Simulation summary

According to rev-vdW-DF2, a nanosheet of WS2 (P63/mmc) (1-layer) has an electron effective mass m* of 0.31 m₀.
At the PBE+D3(BJ) level, a sheet of Sb2Se2Te (R-3m) (2 layers) shows an electron effective mass m* of 0.10 m₀.
At the PBEsol level, ferroelectric LiNbO3 (R3c) (remark: doubtful) shows an electron effective mass m* of 1.34 m₀.
At the vdW-DF2 level, Ni3Cl5Br (Cm) (remark: doubtful) shows an electron effective mass m* of 1.21 m₀.